Calculated properties

Calculations on $\mathrm{Si_{Ge}}^{0}$ in Ge$_{2}$IrLaSi (I4mm) (calculated in a cell of 25 atoms) with DFT (r2SCAN) yield a mean outward displacement of first-shell atoms from the defect site of -0.052 angstrom and a maximum host-atom displacement of 0.065 angstrom.
With MACE-MPA-0 (machine-learned potential), we obtain for $\mathrm{Va_{Nb}}^{0}$ in Mg$_{4}$N$_{8}$Nb$_{3}$Zr (R$\bar{3}$m) (vs. pure elements, 32 atoms/cell) an E$_{form}$ of 4.4 eV.
With DFT (PBEsol), we obtain for the (100) surface of Mn4FeNi5 (C2/m) (11.5 Å film) a magnetic moment per atom of 2.1 Bohr magnetons per atom.
With BLYP, we obtain for $\mathrm{H_{i}}^{0}$ in CsGeIO$_{6}$ (P312) (vs. pure elements, 27 atoms/cell) (remark: doubtful: it includes the strain energy of another functional's geometry) an E$_{form}$ of -0.6 eV.